crystal; system; theory; remark; minimum Co-N distance to the leaving ligand in the reactant [Å]; longest Co-N bond length to the leaving ligand in the reactant [Å]; summed Wiberg-Mayer bond order to the departing ligand; Q_Bader(L), L = leaving ligand, reactant geometry [e]; electronic dissociation energy to unrelaxed fragments [kJ mol⁻¹]
the gas-phase reaction Co(guan)3 → Co(guan)2 + guan; guan: N,N'-diisopropyl-2-dimethylamidoguanidinato; PBE0-D3(BJ); -; 1.959; 1.971; 0.84; -0.45; 319
the gas-phase reaction Co(Me-amd)2 → Co(Me-amd) + Me-amd; Me-amd: N,N'-dimethylacetamidinato; PBE0-D3(BJ); a ground state's spin is unsure; 2.016; 2.020; 0.68; -0.62; 432